DFT results

| formula | case | method | remark | result |
|---|---|---|---|---|
| N-doped amorphous In-Zn-O (one N_O, In:Zn = 1:2) | site mean | HISS | a learned potential made the glass; not checked against measurements, and a related check on crystals missed; a single hole may be bound too weakly | effective correlation energy U -0.04 eV |
| interstitial oxygen in amorphous gallium zinc oxide (Ga:Zn = 1:5) | where, in charge state 0, a peroxide bond joins an O lying 1.93 and 1.95 Å from two Zn atoms to an O lying 1.95 Å from Zn and 1.98 Å from Ga | HSE06 (relaxed in HSE06) | a learned potential made the glass; not checked against measurements, and a related check on crystals missed; one site in one model | effective correlation energy U -0.96 eV |
| missing O atom near the interface of amorphous Al2O3 with amorphous InGaZnO4 | 3.1 Å deep in the a-Al2O3 layer measured from interface 2, bonded to 3 Al | r²SCAN | one site in one model; not converged with the cell's size; a lower structure may be missing; the same calculation in HSE06 missed its lab check | effective correlation energy U (charge +1) -0.54 eV |
| near-interfacial nitrogen vacancy in the Si3N4/Si(111) system | 5.1 Å deep in the a-Si3N4 layer measured from interface 2, bonded to 3 Si | HISS | one site in one model; not converged with the cell's size; the same calculation in HSE06 missed its lab check | effective correlation energy U (charge 0) -1.45 eV |
| interstitial H near the interface of nitrided SiO2 on 4H-SiC(11-20) | 5.3 Å into the 4H-SiC from interface 2, bonded to 1 C + 1 Si at charge +1, bonded to 4 Si at charge -1 | HISS | one site in one model; its depth differs with its charge; the same calculation in HSE06 missed its lab check | effective correlation energy U (charge 0) -1.31 eV |
| N_O defect in amorphous InGaZnO4 | O site originally coordinated by Ga (1.89 Å), Zn (2.02 Å) and In (2.18 Å) | DD-PBE0 | a learned potential made the glass; not checked against measurements, and a related check on crystals missed; a single hole may be bound too weakly; one site in one model | effective correlation energy U 0.49 eV |
| missing O atom near the interface of amorphous Al2O3 with amorphous In3GaZn2O8 | distance to interface 2 = 1.4 Å, in a-In3GaZn2O8, nearest neighbors 1 × Ga, 2 × In, 1 × Zn | TASK | one site in one model; not converged with the cell's size; a lower structure may be missing; the same calculation in HSE06 missed its lab check | effective correlation energy U (charge +1) -0.59 eV |
| N vacancy near the SiO2/Si3N4 interface | 5.0 Å deep in the a-Si3N4 layer measured from interface 2, bonded to 3 Si | HISS | one site in one model; the same calculation in HSE06 missed its lab check | effective correlation energy U (charge 0) -1.07 eV |
| amorphous In-Zn-O (In:Zn = 5:1) containing one interstitial O2 molecule | site bordering a void, geometry at charge 0: spin-triplet O2, both O atoms without metal bonds | r²SCAN | a learned potential made the glass; not checked against measurements, and a related check on crystals missed; one site in one model; in a larger cell the conduction band may take its electrons; includes a lasting rearrangement of the glass | effective correlation energy U 0.01 eV |
| substitutional nitrogen impurity (N_O) in amorphous In-Ga-Zn-O of composition In:Ga:Zn = 1:3:2 | first shell of the O site before the defect is introduced: Ga at 1.85 Å, In at 2.09 and 2.09 Å | DD-PBE0 | a learned potential made the glass; not checked against measurements, and a related check on crystals missed; a single hole may be bound too weakly; one site in one model | effective correlation energy U -0.06 eV |
| self-trapped hole center in the peroxide configuration (q = +2) in amorphous In-Ga-Zn oxide (2:1:2 cation ratio) | on atoms within a few Å of an O site at the top of the valence band, originally bonded to Ga at 1.90 Å, Zn at 1.94 Å, Zn at 2.04 Å, In at 2.11 Å | HSE | a learned potential made the glass; not checked against measurements, and a related check on crystals missed; a single hole may be bound too weakly; one site in one model; includes a lasting rearrangement of the glass | effective correlation energy U -0.58 eV |
| N on O's site in amorphous In-Ga oxide (In:Ga = 3:1) | at an O site originally bonded to Ga at 1.84 Å, Ga at 1.98 Å, In at 2.24 Å, In at 2.43 Å | DD-PBE0 | a learned potential made the glass; not checked against measurements, and a related check on crystals missed; a single hole may be bound too weakly; one site in one model | effective correlation energy U -0.53 eV |
| an interstitial O2 molecule in amorphous In-Zn oxide (In:Zn = 2:1) | at a site beside a void where it rests at charge 0 as a triplet O2 molecule, with O bonded to no metal, and O bonded to no metal | r²SCAN | a learned potential made the glass; not checked against measurements, and a related check on crystals missed; one site in one model | effective correlation energy U 0.38 eV |
| near-interface V_Si in the Si(001)/SiO2 system, interface model 3 | depth 4.8 Å in Si (interface 2), site coordinated by 4 Si | HSE | one site in one model; a nearby site is lower; a lower state of another sort isn't counted; the defect moves or rebonds away from this site; the carrier is trapped on other atoms nearby; not converged with the cell's size; this method missed its lab check | effective correlation energy U (charge -1) 0.80 eV |
| Si vacancy close to the SiO2/strained Si0.75Ge0.25(001) interface (in-plane lattice constant of Si) | Si0.75Ge0.25 side of interface 2, depth 2.0 Å, 4 Si first neighbours | HSE | one site in one model; a nearby site is lower; a lower state of another sort isn't counted; the defect moves or rebonds away from this site; includes a wider rearrangement of the stack; the carrier is trapped on other atoms nearby; not converged with the cell's size; this method missed its lab check | effective correlation energy U (charge +1) -1.15 eV; effective correlation energy U (charge 0) 2.56 eV |
| substitutional nitrogen impurity (N_O) in amorphous In-Ga-Zn-O of composition In:Ga:Zn = 1:2:1 | O site originally coordinated by Ga (1.85 Å), Zn (1.94 Å) and In (2.27 Å) | HSE06 (relaxed in HSE06) | a learned potential made the glass; not checked against measurements, and a related check on crystals missed; one site in one model | effective correlation energy U 0.94 eV |
| interstitial O in a non-crystalline In-Ga-Zn mixed oxide (In:Ga:Zn = 4:2:3 by moles of metal) | at a site where it relaxes in charge state 0 to a peroxide ion, with O–In bonds of 2.11 and 2.29 Å on one O and 2.17 and 2.21 Å on the other | HSE06 (relaxed in HSE06) | a learned potential made the glass; not checked against measurements, and a related check on crystals missed; one site in one model | effective correlation energy U -0.54 eV |
| an N vacancy near the interface of pseudomorphic Al0.5Ga0.5N on GaN(0001) | 6.2 Å into the GaN from interface 2, the N face, (000-1), of GaN against Al0.5Ga0.5N, at a site bonded to 4 Ga | TASK | one site in one model; the same calculation in HSE06 missed its lab check | effective correlation energy U (charge +2) -0.16 eV; effective correlation energy U (charge +1) 2.83 eV; effective correlation energy U (charge 0) 0.04 eV |
| interstitial O in a non-crystalline In-Ga-Zn mixed oxide (In:Ga:Zn = 2:1:1 by moles of metal) | at a site where it rests at charge 0 as a peroxide ion, with O bonded to Ga at 1.87 Å, In at 2.22 Å, and O bonded to Zn at 2.12 Å, In at 2.13 Å, In at 2.50 Å | r²SCAN | a learned potential made the glass; not checked against measurements, and a related check on crystals missed; a single hole may be bound too weakly; one site in one model; includes a lasting rearrangement of the glass | effective correlation energy U -0.30 eV |
| interstitial H near the interface of orthorhombic Hf0.5Zr0.5O2(100) on amorphous SiO2 | 0.9 Å into the amorphous SiO2 from interface 1, bonded to 1 O at charge +1, bonded to 1 Si at charge -1 | HSE | one site in one model; the H stays a proton, with its electrons on the stack's own atoms; this method missed its lab check | effective correlation energy U (charge 0) -2.96 eV |
| interstitial oxygen in amorphous gallium zinc oxide (Ga:Zn = 1:2) | site of a peroxide dumbbell at defect charge 0, one O lying 1.95 Å from Ga and 2.07 and 2.25 Å from two Zn, its partner 2.07 and 2.09 Å from two Zn | DD-PBE0 | a learned potential made the glass; not checked against measurements, and a related check on crystals missed; a single hole may be bound too weakly; one site in one model | effective correlation energy U -0.23 eV |
| self-trapped hole center in the peroxide configuration (q = +2) in amorphous In-Ga-Zn oxide (2:3:1 cation ratio) | on atoms within a few Å of an O site at the VBM, initially bonded to Ga (1.86 Å), Zn (1.88 Å) and In (2.06 Å) | DD-PBE0 | a learned potential made the glass; not checked against measurements, and a related check on crystals missed; a single hole may be bound too weakly; one site in one model; includes a lasting rearrangement of the glass; a lower form of another sort isn't counted | effective correlation energy U -0.47 eV |
| interstitial H near the interface of SiO2 on the polar faces of GaN | 0.1 Å into the amorphous SiO2 from interface 2, the N face, (000-1), of GaN against SiO2, bonded to 1 N at charge +1, bonded to 1 Si at charge -1 | TASK | one site in one model; the H stays a proton, with its electrons on the stack's own atoms; the same calculation in HSE06 missed its lab check | effective correlation energy U (charge 0) -1.61 eV |
| hydrogen interstitial close to the amorphous HfO2/amorphous Al2O3 interface | depth of 1.4 Å in amorphous Al2O3 from interface 2, 1 O neighbor(s) in charge state +1, 2 Hf neighbor(s) in charge state -1 | HSE | one site in one model; the H stays a proton, with its electrons on the stack's own atoms; not converged with the cell's size; its depth differs with its charge; this method missed its lab check | effective correlation energy U (charge 0) -2.64 eV |
| a Ge dangling bond (backed by three Ge) near the interface of Al2O3 on Ge(001) | 0.5 Å into the Ge from interface 2, the lower (001) face of Ge against Al2O3 | HISS | one site in one model; the same calculation in HSE06 failed its lab check on Si and SiC | effective correlation energy U (charge 0) 0.56 eV |
| interstitial H near the interface of amorphous Al2O3 on amorphous SiO2 | 3.6 Å into the amorphous SiO2 from interface 2, bonded to 1 O at charge +1, bonded to 1 Si at charge -1 | HSE | one site in one model; a lower state of another sort isn't counted; this method missed its lab check | effective correlation energy U (charge 0) -1.68 eV |
| near-interfacial oxygen vacancy in the GeO2/Ge(001) system | 0.1 Å deep in the a-GeO2 layer measured from interface 2, bonded to 2 Ge | r²SCAN | one site in one model; the same calculation in HSE06 missed its lab check | effective correlation energy U (charge -1) -1.14 eV |
| interstitial H near the Si0.5Ge0.5/Si(001) interface, with the Si0.5Ge0.5 pseudomorphic | distance from interface 1 8.1 Å into Si0.5Ge0.5, charge +1 structure bonded to 1 Ge + 1 Si, charge -1 structure bonded to 1 Si | HISS | one site in one model; the same calculation in HSE06 missed its lab check | effective correlation energy U (charge 0) -0.75 eV |
| self-trapped hole center in a-In2O3 (peroxide configuration, q = +2) | in a few-Å radius around an O site at the VB edge, original nearest neighbors In 2.03 Å, In 2.07 Å, In 2.07 Å | DD-PBE0 | a learned potential made the glass; not checked against measurements, and a related check on crystals missed; a single hole may be bound too weakly; one site in one model | effective correlation energy U -0.90 eV |
| interstitial O in amorphous In-Ga oxide (In:Ga = 1:1) | at a site where it rests at charge 0 as a peroxide ion, with O bonded to Ga at 1.89 Å, In at 2.21 Å, and O bonded to In at 2.15 Å, Ga at 2.27 Å, In at 2.37 Å | DD-PBE0 | a learned potential made the glass; not checked against measurements, and a related check on crystals missed; a single hole may be bound too weakly; one site in one model | effective correlation energy U -0.25 eV |
| an interstitial O2 molecule in amorphous In-Ga-Zn oxide (In:Ga:Zn = 2:1:3) | at a site beside a void where it rests at charge 0 as a triplet O2 molecule, with O bonded to Zn at 2.29 Å, and O bonded to In at 2.55 Å | DD-PBE0 | a learned potential made the glass; not checked against measurements, and a related check on crystals missed; one site in one model; includes a lasting rearrangement of the glass | effective correlation energy U 0.02 eV |
| missing O atom near the interface of amorphous Al2O3 with amorphous InGa3Zn2O8 | 5.0 Å from interface 1 in a-InGa3Zn2O8, coordinated by 2 Ga and 2 Zn | TASK | one site in one model; includes a wider rearrangement of the stack; not converged with the cell's size; a lower structure may be missing; the same calculation in HSE06 missed its lab check | effective correlation energy U (charge +1) -0.61 eV |